{"formula": "La3YO6", "sg": "R-3", "xc": "a learned potential, on slabs that it relaxed and DFT didn't", "area-weighted surface energy of the Wulff shape (MLIP-relaxed slabs, no DFT relaxation) [J/m^2]": 1.24, "surface area share of the dominant form in the equilibrium morphology (slabs relaxed by ML potential, not DFT) [%]": 27, "flatness of the Wulff polyhedron based on surface slabs relaxed only with a machine-learned force field": 1.06, "equilibrium morphology elongation (slabs optimised with an ML potential, not with DFT)": 1, "sphericity Ψ of the Wulff construction from slabs optimized with a machine-learned interatomic potential and not with DFT": 0.94}
{"formula": "GdGa6", "sg": "P4/nbm", "xc": "a learned potential, on slabs that it relaxed and DFT didn't", "area-weighted surface energy of the Wulff shape (MLIP-relaxed slabs, no DFT relaxation) [J/m^2]": 1.067, "surface area share of the dominant form in the equilibrium morphology (slabs relaxed by ML potential, not DFT) [%]": 41, "flatness of the Wulff polyhedron based on surface slabs relaxed only with a machine-learned force field": 1, "equilibrium morphology elongation (slabs optimised with an ML potential, not with DFT)": 1.19, "sphericity Ψ of the Wulff construction from slabs optimized with a machine-learned interatomic potential and not with DFT": 0.96}